Computed values

[HSE06 hybrid DFT] Cu2ZnSiSe3Te (Cm), Hg substituting for Cu, 1 in 8: computed largest energy gap near the Fermi level = 1.047 eV, computed E_gap (HOMO-LUMO) = 0.000 eV
[HSE06 hybrid DFT] In3Ga5P2Sb6 (Pmm2): computed largest energy gap near the Fermi level = 0.387 eV, computed E_gap (HOMO-LUMO) = 0.387 eV